Calculated properties

monoclinic O₂Zr, substitutional scandium impurity at the zirconium site complexed with a substitutional tantalum impurity at the zirconium site (ScZr–TaZr), q = +1, S = 1/2, approximately C1 symmetry; r²SCAN on HSE06 geometries; spin population summed over all O atoms 1.05 electrons; spin population summed over all Sc atoms -0.01 electrons; spin population summed over all Ta atoms 0.00 electrons; spin population summed over all Zr atoms -0.04 electrons